Computed values

Formula; Space group; System; Functional; Remark; Result
an extra Pt atom in amorphous Ti37Al27C36; -; relaxed from the largest voids, mean over sites; RPBE on r²SCAN geometries; "the same calculation in r2SCAN missed its lab check; a learned potential made the glass; single hops understate the barrier to diffusion"; "smallest single-jump activation barrier 0.66 eV; E_sol(TS) of the lowest-barrier hop, ref. bulk Pt -0.73 eV"
GaAs; F-43m; arsenic vacancy in the core of the 90° As-core Shockley partial, Burgers vector 1/6⟨112⟩, line along ⟨110⟩, glide plane (111), core structure: glide set, with the double-period reconstruction, one defect per 16.0 Å of line; r2SCAN; "not checked against measurements; includes the potential of a charged line, which depends on the cell; a neighbour fills the vacancy at the core or in the bulk"; ε(-1/-3) − E_VBM,bulk at the core 0.58 eV